DFT results

## the coincidence interface of Ir(111) with N-terminated TiN(111), matched at 16:13 surface cells, rotated by 13.9°, TiN strained by 0.8% and 0.8%
r2SCAN results
remark: this method missed its lab check; an idealized interface
interfacial work of adhesion: 1.86 J/m^2
work of separation along the original interface plane, each face keeping its interfacial atoms: 2.52 J/m^2

## amorphous Al2O3 film surface carrying 7.2 fluorine atoms per nm², reaction Al* + 3 F* + 2 CO(g) → Al vacancy + AlF3(CO)2(g) at a top Al atom (originally bonded to 2 O and 2 F), 1.11 nm² cell
ωB97M-V//r²SCAN+rVV10 results
remark: not checked against measurements; one patch of a glass that a learned potential made; the surface is metastable, as it has a lower form
overall reaction energy, normalised to the number of atoms removed: 2.19 eV

## stepped (000-1) surface of 4H-SiC (bilayer step height), all other surface sites capped by H, reaction SiCl2(g) + CH3* → CH2(SiHCl2)* (insertion in a surface bond) at a surface Si atom at a step's edge, a neighbouring Si bears H, 2.62 nm² cell
r²SCAN+rVV10 results
remark: not checked against measurements
adsorption energy before reaction, E(adsorbed) − E(separated): -0.71 eV
reaction energy ΔE, separated reactants → product: -1.97 eV

## clean NiSi(010) (Pnma setting, b the shortest axis), C atom (in CH3; bonded to 3 H, and to Si of the surface; one of 2 alike) of reacted InMe3 (split into CH3In (on Ni and Si) and 2 × CH3 (on Si)), coverage 0.89 per nm²
r²SCAN on r²SCAN+rVV10 geometries results
remark: the thin slab distorts; the surface is metastable, as it has a lower form; other products may be lower
ground-state Bader charge of C: -0.73 e
Bader charge of C with the core hole (hole charge included): -1.41 e
increase in the adsorbate's Bader electron population with the core hole (an overestimate of the charge transfer): 0.44

## bare Cu(111) versus methylated amorphous SiO2 (a model of SiOCH), with 2.8 Si-CH3 and 1.4 OH per nm², initial uptake of RuO4 after the inhibitor methanesulfonic acid (100 Pa; a full layer wherever it stays), precursor at 10 Pa
transition-state theory on optB88-vdW//r²SCAN+rVV10 (no better than guessing on published processes) results
remark: r2SCAN+rVV10 missed its lab check on sticking probabilities; first steps on ideal surfaces, not a film's selectivity; one patch of a glass that a learned potential made; the limits are for a further step that takes 1 s or no time; the slab may have a lower form; this approach missed its lab check on selectivity; uptake on Cu(111) is rough; uptake on SiOCH may be too low
lower bound on log10 of the ratio of uptake rates, Cu(111) to SiOCH, at 250 °C: -1.3
upper bound on log10 of the uptake-rate ratio, Cu(111) to SiOCH, at 250 °C: 0.4

## aqueous conversion of [SnCl(OH)(H2O)2] (seesaw, singlet) to [SnCl(OH)(H2O)] (trigonal pyramidal, singlet), balanced by liquid water
ωB97M-V/SMD//B3LYP-D4 with no outer waters results
remark: not checked against measurements
standard Gibbs energy change at 25 °C: -5.8 kJ/mol

## gaseous RuOF4⁻, doublet, anion of: tetrafluorooxoruthenium
ωB97X-D3(BJ) results
remark: a ground state's spin is unsure
Ru–O distance: 1.638 Å
min. Ru-F distance (centre to ligand): 1.854 Å
maximum Ru–F distance (central atom to ligand): 1.945 Å
smallest ∠(F–Ru–F): 87 degrees
maximum bond angle θ(F-Ru-F): 169 degrees
smallest angle between Ru–F and Ru–O bonds at the same Ru atom: 96 degrees

## gas-phase dissociation Ir(allyl)2 → Ir(allyl) + allyl
B2GP-PLYP-D3(BJ)//ωB97X-D3(BJ) results
remark: not checked against measurements
BDE(0 K): 3.59 eV

## Hf0.5Zr0.5O2:Sr (3.12 cat%) in the monoclinic P21/c phase with compensating V_O on 1.56% of sites, stress-free, one quasi-random Zr16Hf15SrO63 cell
HSE06 on r²SCAN+rVV10 geometries results
remark: not checked against measurements
offset of the highest occupied level from that of the polar Pca2_1 phase, aligned at the anions: 0.03 eV
CBO with respect to the polar Pca21 phase, aligned at the anions: 0.19 eV

## the gas-phase dissociative ionization e⁻ + HCNH → HCN⁺ + H + 2 e⁻, parent molecule: iminomethyl radical
B2GP-PLYP-D3(BJ)//ωB97X-D3(BJ) results
remark: not checked against measurements
thermochemical threshold at 0 K: 14.23 eV

## beta-Ga2O3 [C2/m], C migration by the vacancy mechanism, path: the lowest for long-range travel along one line, on O's site, paired with a vacancy of O, charge 0
HSE06 results
remark: a rival form or path lies close; not checked against measurements
migration volume ΔVm = ∂Em/∂P: -9.1 Å³
∂Em/∂ε_biax in the (001) plane, tensile strain positive: 368 meV/%
strain coefficient of the migration energy under uniaxial tension along [100]: 297 meV/%

## reaction MoH2Cp2* + O* → MoH2(cyclo[CCHCHCHCH])(Cp)* + OH* on Mo(321)
r²SCAN+rVV10//rev-vdW-DF2 results
remark: this method puts whole depositions too far uphill
reaction energy for separately adsorbed reactants and products: -0.79 eV

## hydroxylated monoclinic ZrO2(-111), with 4.5 bridging OH per nm², reaction C5H7O2* + H2O → Hacac + OH* at a full inhibitor layer of acetylacetone (enol) (bound by Hacac + OH* → C5H7O2* + H2O; 3.0 per nm²), 1.33 nm² cell, gas at 10 Pa
transition-state theory on r²SCAN+rVV10 results
remark: this method missed its lab check on layers' densities and losses; an upper limit
Arrhenius activation energy of the surface reaction starting from the adsorbed state at 250 °C: 1.52 eV
log10 of the prefactor of the reaction from the adsorbed state in s⁻¹ at 250 °C: 12.4
log10 of the rate constant from the adsorbed state in s⁻¹ at 250 °C: -2.2
log10 of the reactive uptake coefficient at 250 °C: -11.5

## amorphous ternary oxide containing indium and gallium in a mole ratio of 1 to 5, O atom (neighbours Ga at 1.85 Å (which has 4 O), Ga at 1.99 Å (5 O), In at 2.15 Å (6 O); 2.32 Å from the defect) at interstitial H (charge -1; as H on metal; nearest metals Ga at 1.6 Å, Ga at 2.0 Å, Ga at 2.4 Å, In at 3.1 Å and Ga at 3.2 Å)
r2SCAN results
remark: such values missed their lab check; a learned potential made the glass; usually not the lowest form at this charge
NQCC C_Q for ¹⁷O: 5.76 MHz
EFG tensor asymmetry: 0.84

## GaInZnO4 [R3m, no. 160], O-site P (P_O), on the 3a site with 3 Ga neighbours at a mean 1.91 Å
r²SCAN with HSE06 band edges results
remark: a lower state may be missing; a further charge may be stable; a charge may not be stable; this method missed its lab check
lowest stable net charge: -1 e

## gas-phase abstraction Ru(chd)(CO)3 + CH3 → Ru(cyclo[CH2CHCHCHCHCH])(CO)3 + CH4, chd: 1,3-cyclohexadiene
ωB97X-D3(BJ) results
reaction entropy change ΔS at 298 K and a pressure of 1 bar: 12.5 J/(mol K)
zero-point energy difference (products minus reactants): 2.5 kJ/mol

## Al_In-H complex near the a-HfO2/a-In3GaZn2O8 interface, 3.3 Å into the amorphous In3GaZn2O8 from interface 1
HSE06 results
remark: one site in one model; includes a wider rearrangement of the stack; its depth differs with its charge; not checked against measurements
binding energy of H relative to interstitial H at 6.3 Å into the amorphous In3GaZn2O8, positive for bound, EF at the a-In3GaZn2O8 VBM: -0.55 eV

## amorphous In-Ga-Zn oxide (In:Ga:Zn = 2:2:1), O atom (bonded to 2 Ga and 1 Zn; 3.79 Å from the defect) at interstitial H (charge -1; as H on metal; nearest metals Zn at 1.6 Å, In at 2.0 Å, In at 3.3 Å, Ga at 3.4 Å and In at 3.6 Å)
r2SCAN results
remark: such values missed their lab check; a learned potential made the glass; usually not the lowest form at this charge; includes a lasting rearrangement of the glass
NQCC C_Q for ¹⁷O: 5.26 MHz
EFG tensor asymmetry: 0.37

## Si2N2O [Cmc2_1, no. 36], oxygen divacancy (V_O–V_O), charge -1, spin 1/2, about Cs symmetry, nucleus: Si with 3 N at 1.76 to 1.83 Å and 1 Si at 2.44 Å, with the most spin, mean of 2 alike
HSE06 results
remark: the isotropic part lacks core polarization
²⁹Si A-tensor principal component of least magnitude: -12.6 MHz
²⁹Si hyperfine parameter A2 (principal values ordered by magnitude): 16.9 MHz
²⁹Si principal hyperfine coupling constant of largest magnitude: 19.0 MHz

## enol form of acetylacetone adsorbed on the clean GaN(10-10) surface, coverage 1.01 per nm², reacted: split into C5H7O2 (on Ga) and H (on N), 1 O-H bond opened
HSE06-D3//r²SCAN+rVV10 results
remark: not checked against measurements; other products may be lower
energy of reactive adsorption from the gas phase, negative for exothermic adsorption: -3.67 eV

## a free-standing (011) film of 8 cation layers cut from polar orthorhombic (Pca21) Hf0.5Zr0.5O2, polar axis c, Hf and Zr in alternate planes, with 1 × (O replaced by 2 Cl) on each face per 37 Å² cell, faces named by its polarization as cut
r²SCAN on r²SCAN+rVV10 geometries results
remark: not checked against measurements; the film left that phase as it relaxed, and what it became depends on the search
area-normalized excess energy ΔE/2A (average of both faces, relative to the crystal and free HCl and H2O at 0 K): 0.725 J/m^2
energy measured from bulk monoclinic (P21/c) and reservoirs of free HCl and H2O at 0 K: 266.6 meV per cation
E_vac(P+ face) − E_vac(P− face): -0.08 eV

## addition reaction OsO4 + H2 → OsO2(OH)2 in the gas phase
PBE0-D3(BJ)//ωB97X-D3(BJ) results
remark: not checked against measurements
enthalpy of reaction at 298 K: -128.5 kJ/mol

## dissociation of adsorbed SiCl2CH3 into adsorbed CH3 and SiCl2 on the Si-terminated (112) surface of tetragonal MoSi2
r²SCAN+rVV10//rev-vdW-DF2 results
remark: not checked against measurements
reaction energy for separately adsorbed reactants and products: -0.18 eV

## gas-phase dissociative ionization e⁻ + Hf(NMe2)3 → Hf(NMe2)2⁺ + NMe2 + 2 e⁻
ωB97M-V//ωB97X-D3(BJ) results
remark: not checked against measurements
thermochemical threshold at 0 K: 9.50 eV

## trigonal YOF, O-site S (S_O), with the pure elements as reservoirs
r²SCAN with HSE06 band edges results
remark: not checked against measurements
defect formation energy with EF halfway between the VBM and CBM: 4.71 eV
most stable charge state with the Fermi level at midgap: 0.00 e

## amorphous phase of In-Ga-Zn-O with 2:1:1 cation stoichiometry, In atom (bonded to 5 O; 2.51 Å from the defect) at an O vacancy (charge 0; the missing O was bonded to 2 In and 2 Zn; nearest metals Zn at 1.6 Å, Zn at 1.9 Å, In at 2.1 Å, In at 2.5 Å and Ga at 3.4 Å)
HSE06 on r²SCAN geometries results
remark: such values missed their lab check, which had only other elements; a learned potential made the glass
¹¹⁵In quadrupole coupling C_Q (eQV_zz/h): -164 MHz

## atomic Cl adsorbed on α-quartz SiO2(0001) with 9.7 F per nm², coverage 0.70 per nm²
r²SCAN+rVV10 results
d_min(Cl_ads···F_surf), nonbonded: 2.85 Å

## unsupported 6-cation-layer (100) slab cleaved from ferroelectric o-HfO2 (Pca21), polar axis c, 1×2 cell, bare, doped with 2 Gd for Hf and 1 O vacancy per 51 Å² cell, dopants in the outermost cation layer
r²SCAN on r²SCAN+rVV10 geometries results
remark: the same calculation in r2SCAN+rVV10 missed its lab check; the doped film is only metastable; the doped film is only metastable with the dopants in the middle
seg. energy w.r.t. mid-slab (favorable if negative): -0.709 eV per Gd

## the gas-phase dissociative electron attachment e⁻ + AsH(vinyl) → As(vinyl)⁻ + H
B2GP-PLYP-D3(BJ)//ωB97X-D3(BJ) results
remark: not checked against measurements
thermochemical threshold at 0 K: 1.81 eV

## interface between fcc Cu(111) and MnP-type PtSi(010), listed from the bottom up, matched at 24:4 surface cells, strained by up to 1.2%, each crystal's close-packed rows turned from the last one's by 8°
PBEsol results
remark: the same calculation in r2SCAN missed its lab check; an idealized interface
adhesion work of PtSi atop Cu: 2.68 J/m^2

## aluminum and titanium co-doped monoclinic HfO2 (P21/c) on 6.25% and 3.12% of cation sites respectively, with 1.56% of O sites vacant for charge compensation, stress-free, one quasi-random Hf29Al2TiO63 cell
PBEsol results
remark: not checked against measurements
ΔE vs. Pca2_1: -52.3 meV per formula unit

## wurtzite-structure Al0.75Sc0.25N with 4.17% of its cation sites occupied by Lu, stress-free, one quasi-random Al34Sc12Lu2N48 cell, single domain
r²SCAN+rVV10 results
remark: this method missed its lab check
piezoelectric charge constant d33: 16.0 pm/V
piezoelectric charge constant d31: -6.0 pm/V
piezoelectric charge constant d15: -2.7 pm/V
film piezoelectric modulus d33,f under substrate clamping, along c: 9.48 pm/V